Computed values

The Cu_{Pt} defect in AgPtNb6 in Pm-3 (1/4 substitution) was studied in WC, where its electronic DOS in a window of about ±0.4 eV centered on the Fermi energy equals 1.062 states/eV per atom.

The Vac_{Sc}^{0} defect (next to 4 Cu and 8 Sc) in Cu2Sc5 in C2/c (supercell size: 28 atoms) was studied in r2SCAN, where its electronic DOS in a window of about ±0.4 eV centered on the Fermi energy equals 0.981 states/eV per atom.

The Pb_{Ag} defect in AgIrCa2C in P4/mmm (1/6 substitution) was studied in r2SCAN, where its electronic DOS in a window of about ±0.4 eV centered on the Fermi energy equals 0.342 states/eV per atom.

Within LDA, La2Fe2GeSi in P4mm is found to have an electronic DOS in a window of about ±0.4 eV centered on the Fermi energy of 0.923 states/eV per atom.

Hf substituting for Nb (site 3 of 3) in 4H-NbSe2 in P-6m2 (1 in 12) was studied in r2SCAN+D3(BJ), where its electronic DOS in a window of about ±0.4 eV centered on the Fermi energy equals 0.693 states/eV per atom.

Within r2SCAN+rVV10, a neutral V vacancy in ZrVMn4 in F-43m (24-atom cell) (remark: doubtful) is found to have an electronic DOS in a window of about ±0.4 eV centered on the Fermi energy of 0.919 states/eV per atom, a spin polarization near EF of -7.91 %, a total spin moment ms of the cell of 26.72 μB and a highest spin magnetic moment among all atomic sites of 2.632 μB.

The Sb_{Ge} defect (8-fold site) in Pd4ScCa2Ge3 in P-4m2 (Sb doping level: 6.67%) was studied in r2SCAN-L, where its electronic DOS in a window of about ±0.4 eV centered on the Fermi energy equals 0.564 states/eV per atom.

TaBaO3 in Pm-3m was studied in r2SCAN, where its electronic DOS in a window of about ±0.4 eV centered on the Fermi energy equals 0.234 states/eV per atom.

Sn2GeSi in P-3m1 was studied in HSE12s, where its electronic DOS in a window of about ±0.4 eV centered on the Fermi energy equals 0.172 states/eV per atom.

The Zn_{Al} defect (next to 6 Al and 6 Co) in AlNiCo2 in R3m (Zn doping level: 12.5%) was studied in r2SCAN, where its electronic DOS in a window of about ±0.4 eV centered on the Fermi energy equals 0.759 states/eV per atom, its spin polarization near EF equals -51.74 %, its total spin moment ms of the cell equals 30.49 μB and its highest spin magnetic moment among all atomic sites equals 1.967 μB.

The Vac_{Au}^{0} defect in AuPd in C2/m (supercell size: 36 atoms) was studied in r2SCAN, where its electronic DOS in a window of about ±0.4 eV centered on the Fermi energy equals 0.930 states/eV per atom.

The Al_{Ni} defect in NiTi2B2 in P4/mbm (1/8 substitution) was studied in PBEsol, where its electronic DOS in a window of about ±0.4 eV centered on the Fermi energy equals 0.586 states/eV per atom.

Within vdW-DF3-opt1, δ-WN in P-6m2 is found to have an electronic DOS in a window of about ±0.4 eV centered on the Fermi energy of 0.519 states/eV per atom.

The Ga_{In} defect in Sn2InCu in P4/mmm (Ga doping level: 25%) was studied in OFR2 (remark: doubtful: the k-mesh, or the interpolation on it, may be too coarse), where its electronic DOS in a window of about ±0.4 eV centered on the Fermi energy equals 0.414 states/eV per atom.

The Au_{Pd} defect in PtPdCaGe2 in I-4m2 (1/5 substitution) was studied in TASK, where its electronic DOS in a window of about ±0.4 eV centered on the Fermi energy equals 0.387 states/eV per atom.

Within r2SCAN+SOC, the Ba_{Sr} defect (site 1 of 3) in Au3Sr7 in P63mc (Ba doping level: 7.14%) is found to have an electronic DOS in a window of about ±0.4 eV centered on the Fermi energy of 0.807 states/eV per atom.

Within MS0, Sr substituting for Y in YAl in Pm-3m (1 in 16) (remark: doubtful) is found to have an electronic DOS in a window of about ±0.4 eV centered on the Fermi energy of 0.343 states/eV per atom.

A neutral Ca-on-Ba antisite (4-fold site) in Ba3CaMg in Cmcm (30-atom cell) was studied in SOGGA, where its electronic DOS in a window of about ±0.4 eV centered on the Fermi energy equals 1.421 states/eV per atom.

Ni9Si2Sb in P4/mmm was studied in PBEsol (remark: doubtful: the average over energy may be far from the value at the Fermi level itself, and can even change the other way), where its electronic DOS in a window of about ±0.4 eV centered on the Fermi energy equals 0.591 states/eV per atom.

The Cd_{Sn} defect in Hf3C2Sn MAX phase (1/6 substitution) was studied in r2SCAN, where its electronic DOS in a window of about ±0.4 eV centered on the Fermi energy equals 0.225 states/eV per atom.

AlMoTa2N2 in P4/nmm was studied in HSE06, where its electronic DOS in a window of about ±0.4 eV centered on the Fermi energy equals 0.234 states/eV per atom.

Ni substituting for Ir (next to 1 Fe and 7 Ga) in FeIr6Ga5 in C2/m (1 in 12) was studied in r2SCAN, where its electronic DOS in a window of about ±0.4 eV centered on the Fermi energy equals 0.362 states/eV per atom, its spin polarization near EF equals -12.41 %, its total spin moment ms of the cell equals 7.63 μB and its highest spin magnetic moment among all atomic sites equals 3.389 μB.

Within HSE12s, Ga2ZnPt2 in P-3m1 is found to have an electronic DOS in a window of about ±0.4 eV centered on the Fermi energy of 0.266 states/eV per atom.

Within vdW-DF-cx, the Vac_{Co}^{0} defect (site 2 of 3) in PtCo5Mn6 in Immm (supercell size: 24 atoms) is found to have an electronic DOS in a window of about ±0.4 eV centered on the Fermi energy of 0.892 states/eV per atom, a spin polarization near EF of 67.32 %, a total spin moment ms of the cell of 47.25 μB and a highest spin magnetic moment among all atomic sites of 3.005 μB.

Within PBEsol, the O_{N} defect in Ga3InN2As2 in Cmm2 (1/8 substitution) is found to have an electronic DOS in a window of about ±0.4 eV centered on the Fermi energy of 0.103 states/eV per atom.

The In_{Zn} defect in ZnCo3C in R-3m (1/7 substitution) was studied in r2SCAN+rVV10 (remark: doubtful: the cells may be in different spin or electronic states, so their differences needn't come from the stated change), where its electronic DOS in a window of about ±0.4 eV centered on the Fermi energy equals 0.687 states/eV per atom, its spin polarization near EF equals -46.26 %, its total spin moment ms of the cell equals 25.03 μB and its highest spin magnetic moment among all atomic sites equals 1.460 μB.

LaPt3B in P4mm was studied in OFR2, where its electronic DOS in a window of about ±0.4 eV centered on the Fermi energy equals 0.184 states/eV per atom.

TiWMo2Si8 in P4/mmm was studied in HSE06, where its electronic DOS in a window of about ±0.4 eV centered on the Fermi energy equals 0.165 states/eV per atom.

The Fe_{Ru} defect in AlNiRuMn in F-43m (1/8 substitution) was studied in rVV10, where its electronic DOS in a window of about ±0.4 eV centered on the Fermi energy equals 0.702 states/eV per atom, its spin polarization near EF equals 58.61 %, its total spin moment ms of the cell equals 31.89 μB and its highest spin magnetic moment among all atomic sites equals 3.072 μB.

Within HSE06, Pd3Au8 in C2/m is found to have an electronic DOS in a window of about ±0.4 eV centered on the Fermi energy of 0.227 states/eV per atom.

Ru7Rh5 in P3m1 was studied in PBEsol, where its electronic DOS in a window of about ±0.4 eV centered on the Fermi energy equals 1.013 states/eV per atom.

Ga substituting for Sb in AmSb in R-3m (1 in 14) was studied in PBEsol (remark: doubtful), where its electronic DOS in a window of about ±0.4 eV centered on the Fermi energy equals 2.363 states/eV per atom.